Calculated properties

Formula  Space group  Method  Remark  E_form [eV per atom]  observed
Cr3Si  Pm-3n  r²SCAN  -  -0.1  formation enthalpy = -141.5 kJ/mol (298 K)
LiSr₄Bi₃O₁₂  Im3̄m, no. 229  PBEsol  -  -1.8  -
Fe₁₃Ge₃  Pm3̄m, no. 221  PBEsol  -  -0.1  -
V₅CrC₄  Cm, no. 8  r²SCAN  -  -0.5  -
Ta₄WRu  P4/mmm, no. 123  PBEsol  -  -0.2  -
Ge₂SeTe  Pmc2₁, no. 26  SCAN  doubtful: it includes the strain energy of another functional's geometry  -0.1  -
RbNbCl₆  R3̄m, no. 166  PBEsol  -  -1.5  -
Sc₄CS₃  I4/mmm, no. 139  PET-OMat-S (machine-learned potential)  -  -1.6  -
ZrGeSeTe₃  Cmc2₁, no. 36  PET-MAD-S 1.6+D3(BJ) (machine-learned potential)  -  -0.7  -
Zn₃CdO₈  R3̄, no. 148  MACE-MPA-0 (machine-learned potential)  -  -0.8  -
Pt₂PdIn₄  R3̄m, no. 166  PET-OMAD-S (machine-learned potential)  -  -0.4  -
HfZrSn₂S₈  I4̄m2, no. 119  LDA  doubtful: it includes the strain energy of another functional's geometry  -1.0  -
ZrAgAl  Cmcm  rev-vdW-DF2  doubtful: it includes the strain energy of another functional's geometry  -0.3  -
Ru₄NiPt₃Al₈  I4/mmm, no. 139  r²SCAN  -  -1.0  -
RuCu4Ni4  I4/mmm  MACE-MPA-0 (machine-learned potential)  -  0.1  -
NbW₂Cu₂Al₄  C2/m, no. 12  SevenNet-l3i5 (machine-learned potential)  -  -0.1  -
AuSn  Pnma, no. 62  TM  doubtful: it includes the strain energy of another functional's geometry  -0.2  AuSn (hexagonal, P63/mmc): formation enthalpy = -30.5 kJ/mol (298 K)
Al₆P₂As₃Sb  Pmm2, no. 25  r²SCAN  -  -0.6  -
Lu₂Si₂O₇ (lutetium pyrosilicate)  P2₁/c, no. 14  r2SCAN+rVV10  -  -3.5  -
In₄B₄P₂Sb₅As  Fmm2, no. 42  LDA  doubtful: it includes the strain energy of another functional's geometry  0.3  -
Zr₄TiIn₅  P4/mmm, no. 123  PET-OMAD-S (machine-learned potential)  -  -0.3  -
BaSrLa₂F₁₀  I4/mmm, no. 139  PBEsol  -  -4.0  -
Ba₂CrNbO₆  Fm3̄m, no. 225  r2SCAN-L  not the ground state  -3.0  -
Sn₄S₄TeSe₃  Pm, no. 6  HSE06+D3(BJ)  doubtful: it includes the strain energy of another functional's geometry  -0.4  -